{"formula": "Cu₁₀PtAg", "sg": "I4/mmm, #139", "xc": "SevenNet-0 (machine-learned potential)", "volume [Å³/atom]": 13}
{"formula": "bridgmanite (magnesium metasilicate)", "case": "Ta_Mg, 1 in 8", "xc": "PBEsol+SOC", "remark": "doubtful: the moment doesn't fit the electron count, so bands are partly filled on this k-mesh", "net spin moment of the cell [μB]": 1.527, "largest spin moment on one atom [μB]": 1.039, "largest orbital moment on one atom, in size [μB]": 0.251}
{"formula": "copper metagermanate (CuGeO₃)", "sg": "C2/m, #12", "case": "isolated sheet, 2 layers", "xc": "rVV10", "remark": "not the ground state", "ionization energy [eV]": 6.6}
{"formula": "PdCo₅", "sg": "P-3m1, #164", "xc": "PBEsol", "remark": "without LO-TO splitting", "top optical phonon [cm-1]": 281}
{"formula": "Zr5Rh4Cu", "sg": "P4/mmm", "xc": "PET-OMAD-S (machine-learned potential)", "remark": "without LO-TO splitting", "top optical phonon [cm-1]": 223}
{"formula": "ZnCd₂Te₃", "sg": "Cc, #9", "case": "(010) facet, 13.5 Å film", "xc": "r²SCAN", "ionization energy [eV]": 5.5}
{"formula": "AlCuMg₂Se₄", "sg": "I-42m, #121", "case": "Na_Mg, 1 in 8", "xc": "PBEsol", "calculated widest gap near the Fermi level [eV]": 1.476, "calculated gap between filled and empty levels [eV]": 0.000}
{"formula": "Zn₃Hg₃SeS₃Te₂", "sg": "Cm, #8", "xc": "PBEsol", "energy of formation [eV/atom]": -0.3}
{"formula": "Co₃TaTi₂", "sg": "Imma, #74", "case": "(001) facet, 17.6 Å film", "xc": "HSE06", "work function [eV]": 4.5}
{"formula": "MoTa₈", "sg": "I4/mmm, #139", "case": "(110) facet, 13.9 Å film", "xc": "PBEsol", "surface energy [J/m2]": 2.7}
{"formula": "SnAl₃Cu₁₂", "sg": "P-6m2, #187", "xc": "PET-OMat-S (machine-learned potential)", "energy of formation [eV/atom]": -0.1}
{"formula": "LaAuSi", "sg": "Cmcm", "xc": "r²SCAN", "elastic Debye temperature [K]": 267.7}